Simulation summary

crystal & space group & case & functional & remark & result \\
\hline
a-HfO₂ with an OH site density of 6.7 sites/nm² & - & reaction [C2H5S]* + HfCp(NMe2)3 → NMe2* + [C2H5S]Hf(C5H5)(NMe2)2 (HfCp(NMe2)3 = (cyclopentadienyl)tris(dimethylamido)hafnium) at a full inhibitor layer of ethanethiol (bound by EtSH + OH* → C2H5S* + H2O; 3.3 per nm²), 1.19 nm² supercell, gas pressure 10 Pa & transition-state theory on optB88-vdW//r2SCAN+rVV10 & not checked against measurements; an unconfirmed saddle; one patch of a glass that a learned potential made; with estimated vibrations & lg(k/s⁻¹) for the reaction starting from the adsorbed state, 250 °C -2.6 \\
amorphous InGaZnO4 & - & Zn atom (bonded to 4 O at 1.95 to 2.03 Å), defect-free, quenched sample 1 & LAK on r2SCAN geometries & such values missed their lab check; a learned potential made the glass & nuclear quadrupole coupling constant C_Q of ⁶⁷Zn 24.5 MHz \\
amorphous TiO2 with 4.1 OH per nm² & - & reaction [C4H10O3P]H* + HfCl4 → [C4H10O3P]HfCl3* + HCl at a full inhibitor layer of butylphosphonic acid (bound by BuPO3H2 + OH* → PC4H10O3* + H2O; 3.4 per nm²), 1.46 nm² cell & ωB97M-V//r2SCAN+rVV10 & not checked against measurements; an unconfirmed saddle; one patch of a glass that a learned potential made & energy of the transition state with respect to the separated reactants -0.90 eV; activation barrier relative to the adsorbed state 0.90 eV \\
Ge(100)-(2×1), with one OH and one H on each dimer, and every OH on the same side of the row & - & band of the Ge-O stretch of OH bonded to Ge (one mode per cell) at the reacting site before the step O-H* + MoO2Cl2 → O-MoO2Cl* + HCl, 1.3 nm² cell & GGA-PBEsol & not checked against measurements; rough, from few k-points & infrared intensity per cell, sum of the two in-plane polarizations 47 km/mol \\
monoclinic HZO & Pc & complex of substitutional C on the O site and H at an interstitial site, polar o-phase, (001) planes stacked Hf/Zr/Hf/Zr, q = -3, O site with 2 × d(Hf–O) of 2.13–2.25 Å and 2 × d(Zr–O) of 2.13–2.26 Å & r²SCAN & such values missed their lab check, which had only other elements & defect-induced change in the 3d binding energy of one zirconium atom 2.3 Å from the center of the defect (initial-state model, relative to the perfect crystal) -1.15 eV; defect-induced change in the 3d binding energy of one zirconium atom 3.0 Å from the center of the defect (initial-state model, relative to the perfect crystal) -0.68 eV; defect-induced change in the 3d binding energy of one zirconium atom 3.4 Å from the center of the defect (initial-state model, relative to the perfect crystal) -1.19 eV \\
gaseous Ag(dmae)⁺ & - & doublet, cation of: (2-dimethylaminoethoxo)silver & ωB97X-D3(BJ) & - & Ag–O interatomic distance 2.410 Å; Ag–N interatomic distance 2.265 Å; N–Ag–O angle 78 degrees \\
sigma-phase Ta₂Al & - & - & rev-vdW-DF2 & - & V/N 17 Å3/atom \\
formation of Al(CH₃)₂* and CH₃* from Al(CH₃)₃* on the Al/Ni-terminated (110) facet of NiAl already carrying 22.4 Ni adatoms per nm² & - & surface cell area 0.94 nm² & optB88-vdW//rev-vdW-DF2 & the same calculation in rev-vdW-DF2 missed its lab check on clean surfaces' barriers; the surface itself rearranges; the program warned about an electronic state; the layer rearranges into a higher form than its reference, and a lower one may exist; an adsorbed state may be short-lived & activation energy from the adsorbed reactant 0.28 eV \\